First-principles data

A W atom occupying a Ti lattice site in tetragonal SrTiO$_{3}$ (charge +1, spin 1/2, about C1 symmetry, nucleus: Ti with 6 O at 1.88 to 2.02 Å, 3.92 Å from the atom with the most spin) was studied in r2SCAN on HSE06 geometries (remark: hardly checked against measurements for such a metal; some of the distortion may be the host's own; the orbital term is left out, and may be large; in a test radical the isotropic part was over 25% off the all-electron value), where its ⁴⁷Ti anisotropic hyperfine coupling b (A∥ = a + 2b) equals 1.60 MHz.

A Co atom occupying a Ti lattice site in anatase (TiO$_{2}$) (μ$_{tot}$(q = -1) = 4 μB, μ$_{tot}$(q = -2) = 3 μB) was studied in HISS + one-dimensional multiphonon theory with HSE06 coupling (remark: such values missed their lab check badly, and real capture can be far faster), where its electron capture cross section by direct multiphonon emission at 300 K for the defect in charge state -1 equals 1.5e-17 cm².

Within r2SCAN meta-GGA, substitutional F on the O site in amorphous Ga-Zn-O (Ga:Zn = 1:1) (remark: a learned potential made the glass; not checked against measurements) is found to have a standard deviation over sites of the Fermi level, counted upwards from the conduction band minimum, at which the ion takes two electrons and parts into a neutral O vacancy and a distant ion (charge +1) of 0.27 eV.

Within ωB97M-V/SMD//B3LYP-D4, the aqueous reaction H3PO4 + Sc(OH)2(NHScCl2(H2O))(H2O) → ScCl2(OP(O)(OH)2)(H2O) + Sc(OH)2(NH2)(H2O) (1 M undissociated species in pure water, implicit solvent only) (remark: checked against only a few measurements) is found to have a ΔG of reaction (25 °C) of -75.1 kJ/mol and a ΔE$_{rxn}$ (electronic) of -78.3 kJ/mol.

Within r2SCAN+rVV10//rev-vdW-DF2, the reaction Al(hfac)(CH3)* → Al(CH3)* + hfac* on Al/Cu-terminated θ-CuAl2(101) (hfac: hexafluoroacetylacetonate) (remark: the same calculation in rev-vdW-DF2 missed its lab check; the saddle has no imaginary mode on a rigid slab) is found to have an E$_{TS}$ − E$_{IS}$, with the adsorbed reactant as initial state of 1.45 eV.

A Si atom occupying a Hf lattice site next to interstitial O in ordered Hf$_{0.5}$Zr$_{0.5}$O$_{2}$ in Pc (polar orthorhombic phase, Hf and Zr in alternate (001) planes, charge +1, spin 1/2, about C1 symmetry, nucleus: Zr with 7 O at 2.03 to 2.31 Å, 2.91 Å from the atom with the most spin) was studied in HSE06 hybrid DFT (remark: this charge is never the stable one), where its quadrupole interaction constant eQV_zz/h for zirconium-91 equals -45.5 MHz, its EFG asymmetry parameter η equals 0.34, its spin density integrated over the atom's Voronoi cell equals 0.001 electrons and its site-projected net spin of p character (PAW sphere) equals 0.001 electrons.

Within DD-PBE0 on HSE06 geometries, a C atom occupying an O lattice site next to a K interstitial in low quartz (SiO$_{2}$) (charge 0, spin 1/2, about C1 symmetry, nucleus: O with 2 Si at 1.61 to 1.62 Å, 2.78 Å from the atom with the most spin) is found to have an isotropic hyperfine interaction with the oxygen-17 nucleus of -4.98 MHz, an axial component of the ¹⁷O hyperfine tensor, (A∥ − A$_{iso}$)/2 of -4.74 MHz, a quadrupolar coupling constant χ of oxygen-17 of -5.30 MHz and a spin density integrated over the atom's Voronoi cell of 0.026 electrons.

Within HSE06 on r2SCAN geometries, an O atom (bonded to 2 In and 1 Ga; 3.09 Å from the defect) at an O vacancy (charge 0; the missing O was bonded to 2 In and 2 Zn; nearest metals Zn at 1.6 Å, Zn at 1.7 Å, In at 2.0 Å, In at 2.3 Å and Ga at 3.3 Å) in amorphous In-Ga-Zn-O (In:Ga:Zn = 5:1:3) (remark: such values missed their lab check; a learned potential made the glass; the structure isn't a minimum in HSE06) is found to have an electric quadrupole coupling constant C_Q of the O-17 nucleus of 2.88 MHz.

the reaction cyclo[CH2CH2CH2CH2CH]* → cyclo[CH2CH2CH2CHCH]* + H* on Pt(111) was studied in RPBE//rev-vdW-DF2 (remark: not checked against measurements), where its reaction energy with each species adsorbed separately equals -0.24 eV.

Within dielectric-dependent r2SCAN hybrid on r2SCAN geometries, In-site Sn at the 90° P-core Shockley partial in cubic InP in F$\bar{4}$3m (Burgers vector 1/6⟨112⟩, line along ⟨110⟩, glide plane (111), core structure: glide set, with the double-period reconstruction, one defect per 16.7 Å of line) (remark: the same calculation in r2SCAN missed its lab check in Si; only the best place tried, as it's hardly bound or is repelled; includes the potential of a charged line, which depends on the cell) is found to have a binding energy to the dislocation in charge state +1 (positive = attractive) of -0.02 eV.

Within HSE06 on r2SCAN geometries, an O atom (bonded to 3 In, 1 Ga and 1 Zn at 1.92 to 2.51 Å) in amorphous In-Ga-Zn-O (In:Ga:Zn = 3:2:1) (melt-quench model no. 5, without defects) (remark: such values missed their lab check; a learned potential made the glass) is found to have an electric quadrupole coupling constant C_Q of the O-17 nucleus of 3.24 MHz.

Within r2SCAN+rVV10, polar orthorhombic (Pca21) HfO$_{2}$ with Ba on 6.25% of the cation sites and W on 6.25% of the cation sites (no applied stress, random alloy modelled by one Hf$_{28}$Ba$_{2}$W$_{2}$O$_{64}$ SQS, single-domain, axis convention: 1 the longest axis, 3 parallel to P on the fluorite-referenced branch) (remark: not checked against measurements) is found to have a clamped-film piezoelectric coefficient d33,f along c of -5.57 pm/V.

Within RPBE on r2SCAN geometries, Y interstitial in a-Ni$_{55}$W$_{45}$ (largest interstitial voids as initial sites, relaxed, arithmetic mean over sites) (remark: not checked against measurements; a learned potential made the glass) is found to have a solution energy referenced to bulk Y of 0.72 eV.

the gas-phase dissociative ionization e⁻ + Nb(NMe2)3 → Nb(NMe2)2 + NMe2⁺ (rearranged) + 2 e⁻ was studied in r2SCAN-D4//ωB97X-D3(BJ) (remark: not checked against measurements), where its 0 K thermochemical limit for the reaction equals 9.16 eV.

the reaction Ru(PhEt)* + O* → Ru* + cyclo[C(CH2CH3)CH(O)CHCHCHCH]* on Ru(10-11) (PhEt: ethylbenzene) was studied in RPBE//rev-vdW-DF2 (remark: this method puts whole depositions too far uphill), where its reaction energy with each species adsorbed separately equals 1.56 eV.

Within r2SCAN+rVV10 on rescaled rev-vdW-DF2 geometries, substitutional Zn on the Ti site 4.2 Å below the Si-terminated C49-TiSi$_{2}$(021) surface (lattice parameters a < c < b) (remark: the same calculation in rev-vdW-DF2 missed its lab check on pure metals; the real surface would probably be partly covered by its own adatoms) is found to have a substitutional formation energy E$_{form}$ (Zn supplied by solid zinc, Ti removed to solid titanium) of 4.29 eV.

The reaction N-H* + Si2H6 → N-SiH2(SiH3)* + H2 (first ligand exchange) on (0001)-oriented beta-Si$_{3}$N$_{4}$ with surface concentrations of 6.0 NH$_{2}$/nm2 and 6.0 NH/nm2 (1.50 nm² supercell) was studied in transition-state theory on rev-vdW-DF2//r2SCAN+rVV10 (remark: r2SCAN+rVV10 missed its lab check on barriers), where its lg(r/s⁻¹) per vacant site for reaction from the gas phase at 100 °C and 1 Torr equals -12.0, its lg(r/s⁻¹) per vacant site for reaction from the gas phase at 200 °C and 1 Torr equals -9.2, its lg(r/s⁻¹) per vacant site for reaction from the gas phase at 300 °C and 1 Torr equals -7.3, its lg(r/s⁻¹) per vacant site for reaction from the gas phase at 400 °C and 1 Torr equals -6.0, its log10 surface reaction rate constant (s⁻¹, from the adsorbed state, 100 °C) equals -4.5 and its log10 surface reaction rate constant (s⁻¹, from the adsorbed state, 200 °C) equals -1.1.

a bilayer of HfSSe (S-Hf-Se from the bottom) on HfSSe (Se-Hf-S from the bottom) in AcB AcB stacking (atomic planes listed from the bottom, A/B/C for anions and a/b/c for cations) was studied in rev-vdW-DF2 (remark: not checked against measurements), where its interlayer shear mode frequency in the rigid-layer approximation equals 15.2 cm⁻¹ and its out-of-plane rigid-layer mode frequency equals 30.2 cm⁻¹.

the aqueous reaction HOCl + SiH(SiH3)(OSiH3)2 → HCl + SiH(OSiH3)3 (undissociated molecules at 1 mol/L in pure water, no explicit solvent) was studied in PBE0-D3(BJ)/SMD//B3LYP-D4 (remark: checked against only a few measurements), where its ΔG of reaction (25 °C) equals -442.1 kJ/mol.

Within r2SCAN+rVV10, the band of the in-plane vibration of H bonded to three Mo (the lower in wavenumber of 2 such; one mode per cell) at the reacting site after the step N2H4 → NHNH2* + H* (N2H4 dissociates at a bond to H) on clean (110) surface of molybdenum (cell area 1.1 nm²) (remark: not checked against measurements; the product may have lower forms) is found to have an IR intensity per cell from the dynamic dipole normal to the surface of 0.0 km/mol.

Within r2SCAN meta-GGA, an In atom (bonded to 6 O; 3.59 Å from the defect) at interstitial H (charge -1; as H on metal; nearest metals Ga at 1.7 Å, In at 2.0 Å, Ga at 2.6 Å, In at 3.6 Å and Ga at 3.7 Å) in non-crystalline In-Ga oxide of metal composition In:Ga = 3:1 (remark: not checked against measurements; a learned potential made the glass; usually not the lowest form at this charge; without the cell's charged background, about 0.2 eV higher per unit of positive charge; with the core hole its sign may differ) is found to have an initial-state ΔBE(In 1s) vs. the In mean in the defect-free film of -0.08 eV and an initial-state indium 1s core-electron binding energy minus that of the same atom without the defect of -0.12 eV.

Within ωB97M-V//ωB97X-D3(BJ), the gas-phase ligand exchange Ir(EtCp)(CO)2 + AlH3 → IrH(CO)2 + AlH2(EtCp) is found to have a κ$_{Eck}$ at 100 °C for the highest-lying TS of 1, a κ$_{Eck}$ at 200 °C for the highest-lying TS of 1, a κ$_{Eck}$ at 300 °C for the highest-lying TS of 1 and a κ$_{Eck}$ at 400 °C for the highest-lying TS of 1.

Within DFT (PBEsol), the band of the Si-H stretch of SiH bonded to three Si (3 modes per cell) beside the reacting site before the step SiHCl3(g) → SiCl3* + H* (at two bonded surface atoms (bare Si and bare Si)) on otherwise H-passivated (110) surface of Si (cell area 1.3 nm²) (remark: not checked against measurements) is found to have an IR intensity per cell from the dynamic dipole normal to the surface of 25 km/mol.

A Na atom occupying a Cu lattice site next to a Zn atom occupying a Cu lattice site in cubic Cu$_{2}$O in Pn$\bar{3}$m (charge +1, atom: Na with 2 O at 2.11 to 2.12 Å, part of the defect) was studied in HSE06 ΔSCF on r2SCAN geometries (remark: such values missed their lab check, which had only other elements), where its ΔE$_{B}$(Na 1s) relative to Na_Cu (q = 0) equals 0.60 eV.

Within HSE06 hybrid DFT, N on O's site near the interface of amorphous Al2O3 on amorphous InGa3Zn2O8 (0.2 Å into the amorphous InGa3Zn2O8 from interface 1) (remark: one site in one model; the glass itself may hold the carrier; this method missed its lab check) is found to have a Fermi level above the amorphous InGa$_{3}$Zn$_{2}$O$_{8}$ VBM at which charge states 0 and -1 have equal formation energy of 2.44 eV.

Within r2SCAN on r2SCAN+rVV10 geometries, a surface O atom (bonded to 2 Hf, and to Zn of the adsorbate; 0.7 Å below the adsorbate-free surface's top heavy atom) beside the adsorbed product of the step O-ZnEt* + H2O → O-Zn(OH)* + C2H6 (earlier: ZnEt2 binds at O-H and loses Et as C2H6) on hydroxylated monoclinic HfO$_{2}$($\bar{1}$11) surface (2.3 terminal OH/nm², 2.3 bridging OH/nm²) (coverage 0.76 × 10¹⁴ cm⁻²) (remark: the product may have lower forms) is found to have a net Bader charge of the oxygen atom in the ground state of -1.26 e and a final-state partial charge on O from Bader analysis, including the charge of the core hole of -0.76 e.

An In atom (neighbours O at 2.15, 2.15, 2.18, 2.25 and 2.39 Å; H at 1.84 Å; nearest metal Zn at 3.22 Å; 1.84 Å from the defect) at interstitial H (charge -1; as H on metal; nearest metals In at 1.8 Å, Ga at 1.9 Å, Ga at 2.7 Å, Ga at 3.2 Å and In at 3.2 Å) in amorphous In-Ga-Zn-O (In:Ga:Zn = 2:1:1) was studied in r2SCAN ΔSCF (remark: not checked against measurements; a learned potential made the glass; the structure isn't a minimum in HSE06; usually not the lowest form at this charge; includes a lasting rearrangement of the glass; without the cell's charged background, about 0.2 eV higher per unit of positive charge), where its In 3d XPS binding energy shift vs. the mean over In atoms in the defect-free film equals -0.01 eV.

Within HISS, N on O's site next to a vacancy of Zn in wurtzite ZnO in P63mc (net spin 1 μB at charge 0 and 2 μB at charge -1, in a metastable form at charge 0) (remark: one charge is never the lowest (negative U); may be a broken-symmetry spin state; this method missed its lab check) is found to have a (0/-1) CTL above the VBM of 1.26 eV and a (0/-1) CTL below the CBM of 2.21 eV.

Within transition-state theory with Eckart tunneling on PW6B95-D3(BJ)//ωB97X-D3(BJ), the ligand redistribution Ta(CH$_{3}$)$_{3}$Cl$_{2}$(g) + GeH$_{4}$(g) → TaH(CH$_{3}$)$_{3}$Cl(g) + GeH$_{3}$Cl(g) (remark: not checked against measurements) is found to have a base-10 logarithm of the limiting high-pressure rate constant k$_{∞}$ in cm³ molecule⁻¹ s⁻¹ at 100 °C of -31.6, a base-10 logarithm of the limiting high-pressure rate constant k$_{∞}$ in cm³ molecule⁻¹ s⁻¹ at 200 °C of -27.8, a base-10 logarithm of the limiting high-pressure rate constant k$_{∞}$ in cm³ molecule⁻¹ s⁻¹ at 300 °C of -25.2 and a base-10 logarithm of the limiting high-pressure rate constant k$_{∞}$ in cm³ molecule⁻¹ s⁻¹ at 400 °C of -23.4.

Within RPBE, Ta substituting for Cu at the Σ5 (210)[001] symmetric tilt grain boundary in fcc Cu (one Ta atom per 0.14 nm² of boundary, pulled along its normal at 0 K with the lateral lattice held, 30-site bicrystal 3.6 Å across at its narrowest with boundaries 12 Å apart) (remark: not checked against measurements; usually a few % past an instability) is found to have an ideal tensile strength (maximum normal stress) of 16.4 GPa.

An O atom (bonded to 1 In and 2 Ga; 2.61 Å from the defect) at an O vacancy holding one H (charge -1; as H on metal; the missing O was bonded to 3 Ga; nearest metals Ga at 1.6 Å, Ga at 1.7 Å, Ga at 2.1 Å, Ga at 3.4 Å and Ga at 3.5 Å) in amorphous In-Ga-Zn-O (In:Ga:Zn = 1:4:1) was studied in HSE06 on r2SCAN geometries (remark: such values missed their lab check; a learned potential made the glass; metals trap two of the electrons, and in HSE06 such forms are almost never as stable as charge +1), where its electric quadrupole coupling constant C_Q of the O-17 nucleus equals 5.33 MHz.

Fe on Al's site at the Al core of the 30° Shockley partial in AlAs in F-43m (Burgers vector 1/6⟨112⟩, line along ⟨110⟩, glide plane (111), core structure: glide set, with its core atoms paired along the line, one defect per 16.1 Å of line) was studied in r2SCAN meta-GGA, where its d$_{NN}$(Fe), bulk, q = -1 equals 2.45 Å, its Lowdin charge of Fe, bulk defect in charge state -1 equals 0.98 e and its Hirshfeld magnetic moment of Fe in the bulk in charge state -1 equals 3.38 μ_B.